| formula | symmetry | system | theory | remark | E$_{form}$ [eV] |
|---|---|---|---|---|---|
| Cs$_4$Ag$_2$PBi | Amm2 | neutral Bi monovacancy (VBi), 32-atom cell, from the pure elements | hybrid DFT (HSE06) | doubtful: it includes the strain energy of another functional's geometry | 3.21 |
| MgPbSn$_4$Se$_6$ | P2/m | neutral Sn monovacancy (VSn) (site 2 of 2), 24-atom cell, from the pure elements | WC | doubtful: it includes the strain energy of another functional's geometry | 1.02 |
| La$_2$Ir$_2$Pt$_2$P$_3$ | I-4m2 | neutral P monovacancy (VP) (4-fold site), 36-atom cell, from the pure elements | DFT-PBEsol | doubtful: it relaxed to a cell whose proportions differ from the given one's by over 8% | 3.79 |
| La$_2$NiAg | P2$_1$/m | neutral La self-interstitial (La$_{\mathrm{i}}$), 32-atom cell, from the pure elements | r2SCAN+SOC | doubtful: it includes the strain energy of another functional's geometry | 1.36 |
| Sc2PtPd | Fm-3m | neutral Pd-on-Sc antisite, 32-atom cell, from the pure elements | DFT-PBEsol | - | 0.62 |
| Ga$_2$Al$_2$P$_3$As | P1 | neutral antisite As on the P sublattice (AsP) (site 5 of 6), 32-atom cell, from the pure elements | PBEsol+D3(BJ) | doubtful: it includes the strain energy of another functional's geometry | 0.24 |
| Mg2TiGa | P4/mmm | neutral Ti vacancy, 32-atom cell, from the pure elements | DFT-PBEsol | - | 1.20 |
| Mg$_3$Al$_2$Se$_6$ | R3 | neutral Se monovacancy (VSe) (site 1 of 4), 33-atom cell, from the pure elements | DFT (r2SCAN) | - | 4.13 |
| W$_2$TiMoS$_8$ | P3m1 | neutral H interstitial (H$_{\mathrm{i}}$), 48-atom cell, from the pure elements | vdW-DF3-opt1 | doubtful: it includes the strain energy of another functional's geometry | 0.02 |
| NbOCl$_2$Br | C2 | neutral Nb monovacancy (VNb), 30-atom cell, from the pure elements | vdW-DF-cx | doubtful: it includes the strain energy of another functional's geometry | 10.30 |
| Au$_4$Cu | I4/mmm | neutral antisite Au on the Cu sublattice (AuCu), 25-atom cell, Au-rich | vdW-DF3-opt1 | doubtful: it includes the strain energy of another functional's geometry | 0.14 |
| CaMn$_2$NAs | Cmcm | neutral antisite Mn on the Ca sublattice (MnCa), 30-atom cell, from the pure elements | r2SCAN+rVV10 | doubtful: it includes the strain energy of another functional's geometry | 3.07 |
| OsGa$_2$ | Fddd | neutral Os monovacancy (VOs), 36-atom cell, Ga-rich | DFT-PBEsol | - | 1.20 |
| Ti$_2$CrN$_3$ | P-3m1 | neutral N monovacancy (VN) (site 2 of 3), 48-atom cell, from the pure elements | DFT-PBEsol | - | 1.80 |
| TiPt$_4$Pd$_3$Si$_8$ | Pm | neutral antisite Si on the Pt sublattice (SiPt) (site 4 of 4), 32-atom cell, from the pure elements | DFT-PBEsol | - | 2.78 |
| Y$_3$Ni$_8$Ag | Cm | neutral Y monovacancy (VY) (next to 1 Ag, 12 Ni and 3 Y), 36-atom cell, from the pure elements | DFT-PBEsol | doubtful: it relaxed to a cell whose proportions differ from the given one's by over 8% | 2.52 |
| Pb$_6$S$_2$SeTe$_3$ | C2 | neutral Te monovacancy (VTe) (site 1 of 3), 36-atom cell, from the pure elements | DFT-PBEsol | - | 1.98 |
| Cs2AgAs | Cmcm | neutral Cs vacancy, 32-atom cell, from the pure elements | SevenNet-0 (machine-learned potential) | - | 0.48 |
| Ca$_2$Zn$_3$Ga$_4$Al | P-4m2 | neutral Ca monovacancy (VCa), 40-atom cell, from the pure elements | r2SCAN+SOC | doubtful: it includes the strain energy of another functional's geometry | 2.97 |
| CuCoAs | P4/nmm | neutral As monovacancy (VAs), 24-atom cell, from the pure elements | DFT (r2SCAN) | - | 2.22 |
| MnCu$_{14}$Zn | Amm2 | neutral Cu monovacancy (VCu) (site 2 of 7), 48-atom cell, from the pure elements | DFT-PBEsol | - | 1.28 |
| BaGa$_2$Ge$_2$ | Cmcm | neutral Ge self-interstitial (Ge$_{\mathrm{i}}$), 30-atom cell, from the pure elements | WC | doubtful: it includes the strain energy of another functional's geometry | 1.49 |
| WMnFe$_4$ | F-43m | neutral Fe monovacancy (VFe), 24-atom cell, from the pure elements | TM | doubtful: it includes the strain energy of another functional's geometry | 2.39 |
| Au$_6$AgSn | P-6m2 | neutral antisite Ag on the Au sublattice (AgAu) (site 2 of 2), 24-atom cell, from the pure elements | hybrid DFT (HSE06) | doubtful: it includes the strain energy of another functional's geometry | -0.09 |
| NbMo$_4$SSe$_9$ | - | neutral Se monovacancy (VSe) (site 2 of 5) in a sheet, 30-atom cell, from the pure elements | vdW-DF-C09 | doubtful: it includes the strain energy of another functional's geometry | 2.99 |
| RbNaTeBr$_6$ | P312 | neutral Rb self-interstitial (Rb$_{\mathrm{i}}$), 27-atom cell, from the pure elements | DFT (r2SCAN) | - | -1.91 |
| Zr$_3$Ta$_3$Al$_2$C$_4$ | P3m1 | neutral antisite Al on the Zr sublattice (AlZr) (site 3 of 3), 36-atom cell, from the pure elements | DFT (r2SCAN) | - | 3.50 |
| Ca$_3$Ag$_2$Al$_7$ | R-3m | neutral C interstitial (C$_{\mathrm{i}}$), 48-atom cell, from the pure elements | MS-PBEl | doubtful: it includes the strain energy of another functional's geometry | 1.86 |
| La$_2$Ir$_3$CuP$_4$ | P-4m2 | neutral B interstitial (B$_{\mathrm{i}}$), 30-atom cell, from the pure elements | hybrid DFT (HSE06) | doubtful: it includes the strain energy of another functional's geometry | 1.67 |
| WMo$_3$S$_4$Se$_4$ | Pmm2 | neutral Se monovacancy (VSe) (next to 2 Mo and 1 W), 24-atom cell, from the pure elements | DFT (r2SCAN) | doubtful: it includes the strain energy of another functional's geometry | 2.96 |
| MoRh$_2$ | Cmcm | neutral antisite Rh on the Mo sublattice (RhMo), 36-atom cell, Rh-rich | hybrid DFT (HSE06) | doubtful: it includes the strain energy of another functional's geometry | -0.54 |
| Nb2W2S5Te3 | P3m1 | neutral S-on-Te antisite (site 2 of 3), 36-atom cell, from the pure elements | r2SCAN+D3(BJ) | - | -1.53 |